Computed values

| Compound | Symmetry | Case | Method | Remark | Magnetic moment [Bohr magnetons per atom] |
|---|---|---|---|---|---|
| HfVSe4 | C2/m | sheet, 2 layers | rSCAN | - | 0.19 |
| beta-cobalt(111) surface | - | film thickness 10.0 Å | DFT (PBEsol) | - | 1.71 |
| BaCr2As2 (barium chromium arsenide) | I4/mmm | (101) slab, film thickness 3.8 Å | DFT (PBEsol) | not the ground state | 1.60 |
| FeNiB | - | (010) film, about 8 Å thick ({100} on the underlying tetragonal axes) | DFT (PBE) | - | 0.81 |
| Bh CoPt | P-6m2 | (11-20) surface, 5.4 Å film | DFT (PBEsol) | - | 1.18 |
| MnZnPd2 | Pmmm | (110) surface, 9.0 Å film | DFT (PBE) | - | 1.10 |
| CoFe intermetallic | P2_1/m | (010) slab, film thickness 6.0 Å | DFT (PBE) | - | 2.31 |
| TiNiAl2 intermetallic | I4/mmm | - | DFT (LDA) | - | 0.00 |
| CoCu3 intermetallic | Pmmm | (110) slab, film thickness 6.1 Å | BLYP | - | 0.36 |
| PdNi3 intermetallic | - | (110) film, roughly 8 Å in thickness, corresponding to a {111} face of the cubic parent | DFT (r2SCAN) | - | 0.69 |
| MgNiO2 (magnesium nickel oxide) | R-3m | (11-20) slab, film thickness 4.5 Å | DFT (LDA) | - | 0.33 |
| Ge2Mn6Si3SnY | P-6m2 | - | DFT (PBEsol) | - | 0.86 |
| La2NiS4 | I4/mmm | - | DFT (r2SCAN) | - | 0.15 |
| ZrCoH3 | Cmcm | (100) surface, 3.5 Å film | DFT (LDA) | - | 0.22 |
| nickel disilicide | - | (111) film, roughly 12 Å in thickness, outermost Si sites occupied by Ti | WC | - | 0.00 |
| ThCr2Si2-type SrCo2P2 | I4/mmm | (101) surface, 10.6 Å film | DFT (PBE) | - | 0.00 |
| FeCo2 intermetallic | Cmcm | (001) slab, film thickness 10.2 Å | DFT (r2SCAN) | - | 2.11 |
| CoPd intermetallic | R-3m | (10-10) slab, film thickness 5.3 Å | DFT (PBE) | - | 1.13 |
| SrTi2B2O7 | R32 | - | DFT (PBEsol) | - | 0.17 |
| FeNiS2 | - | sheet | DFT (r2SCAN) | - | 0.77 |
| WC-type vanadium carbide | - | - | DFT (PBE) | - | 0.23 |
| iron | - | (001) film, ~13 Å thick | WC | - | 2.44 |
| CaMn5S6 (calcium manganese sulfide) | C2/m | (100) slab, film thickness 11.1 Å | DFT (PBE) | not the ground state | 1.99 |
| niobium carbide | - | (001) film, roughly 9 Å in thickness, outermost Nb sites occupied by Cr | DFT (LDA) | - | 0.36 |